At the a dielectric-dependent hybrid + spin-orbit coupling level, La0.5Bi0.5Al0.5Lu0.5O3/KTa0.75Nb0.25O3 on SrTiO3(001) shows a VBO (La0.5Bi0.5Al0.5Lu0.5O3 − KTa0.75Nb0.25O3) of 1.185 eV, a calculated band gap E_g of La0.5Bi0.5Al0.5Lu0.5O3 of 3.650 eV and a calculated band gap E_g of KTa0.75Nb0.25O3 of 3.551 eV.
According to HSE06 + spin-orbit coupling, a Ga0.5Al0.5As/Hg0.1875Zn0.8125S0.375Se0.625 heterostructure, strained to Ge (110) has a VBO (Ga0.5Al0.5As − Hg0.1875Zn0.8125S0.375Se0.625) of 0.769 eV, a calculated band gap E_g of Ga0.5Al0.5As of 1.941 eV and a calculated band gap E_g of Hg0.1875Zn0.8125S0.375Se0.625 of 1.920 eV.
At the HSE06 + spin-orbit coupling level, a Ga0.0625In0.9375Sb/Mg0.25Cd0.75Te heterostructure, strained to InSb (110) (remark: a layer has next to no gap) shows a VBO (Ga0.0625In0.9375Sb − Mg0.25Cd0.75Te) of 0.888 eV, a calculated band gap E_g of Ga0.0625In0.9375Sb of 0.013 eV and a calculated band gap E_g of Mg0.25Cd0.75Te of 1.637 eV.
At the HSE06 + spin-orbit coupling level, a MgS/Ge heterostructure, strained to GaAs (110) shows a VBO (MgS − Ge) of -3.314 eV, a calculated band gap E_g of MgS of 4.532 eV and a calculated band gap E_g of Ge of 0.711 eV.
According to a dielectric-dependent hybrid + spin-orbit coupling, Sr0.5Pb0.5Hf0.25Ge0.75O3/YAl0.75In0.25O3 on Sr0.5Pb0.5Hf0.25Ge0.75O3(001) has a VBO (Sr0.5Pb0.5Hf0.25Ge0.75O3 − YAl0.75In0.25O3) of 0.868 eV, a calculated band gap E_g of Sr0.5Pb0.5Hf0.25Ge0.75O3 of 3.590 eV and a calculated band gap E_g of YAl0.75In0.25O3 of 6.940 eV.
According to a dielectric-dependent hybrid + spin-orbit coupling, a β-In0.5Al1.5O3/β-Al1.25In0.5Ga0.25O3 heterostructure, strained to β-Ga2O3 (001) (remark: this method failed a lab check: barrier for holes) has a VBO (β-In0.5Al1.5O3 − β-Al1.25In0.5Ga0.25O3) of -0.155 eV.
At the a dielectric-dependent hybrid + spin-orbit coupling level, a β-Al0.75In0.5Ga0.75O3/β-In0.25Al0.75GaO3 heterostructure, strained to β-Ga2O3 (001) (remark: this method failed a lab check: barrier for holes) shows a VBO (β-Al0.75In0.5Ga0.75O3 − β-In0.25Al0.75GaO3) of 0.154 eV.
At the a dielectric-dependent hybrid + spin-orbit coupling level, a LaInO3/BaZrO3 heterostructure, strained to LaInO3 (001) shows a VBO (LaInO3 − BaZrO3) of 0.489 eV, a calculated band gap E_g of LaInO3 of 4.780 eV and a calculated band gap E_g of BaZrO3 of 5.265 eV.
According to HSE06 + spin-orbit coupling, Ge0.9375Sn0.0625/In0.375Al0.625P0.8125Sb0.1875 on GaAs(110) has a VBO (Ge0.9375Sn0.0625 − In0.375Al0.625P0.8125Sb0.1875) of 0.943 eV, a calculated band gap E_g of Ge0.9375Sn0.0625 of 0.483 eV and a calculated band gap E_g of In0.375Al0.625P0.8125Sb0.1875 of 1.529 eV.
At the a dielectric-dependent hybrid + spin-orbit coupling level, a Sr0.5Pb0.5Hf0.5Ti0.5O3/SrTiO3 heterostructure, strained to SrTiO3 (001) shows a VBO (Sr0.5Pb0.5Hf0.5Ti0.5O3 − SrTiO3) of 0.802 eV, a calculated band gap E_g of Sr0.5Pb0.5Hf0.5Ti0.5O3 of 3.354 eV and a calculated band gap E_g of SrTiO3 of 3.447 eV.
At the a dielectric-dependent hybrid + spin-orbit coupling level, a β-Ga1.25Al0.75O3/β-Ga1.5Al0.5O3 heterostructure, strained to β-Ga1.5Al0.5O3 (001) (remark: this method failed a lab check: barrier for holes) shows a VBO (β-Ga1.25Al0.75O3 − β-Ga1.5Al0.5O3) of -0.086 eV.
According to a dielectric-dependent hybrid + spin-orbit coupling, a La0.5Bi0.5Sc0.25In0.75O3/BiIn0.75Sc0.25O3 heterostructure, strained to La0.5Bi0.5Sc0.25In0.75O3 (001) has a VBO (La0.5Bi0.5Sc0.25In0.75O3 − BiIn0.75Sc0.25O3) of -0.028 eV, a calculated band gap E_g of La0.5Bi0.5Sc0.25In0.75O3 of 3.959 eV and a calculated band gap E_g of BiIn0.75Sc0.25O3 of 3.587 eV.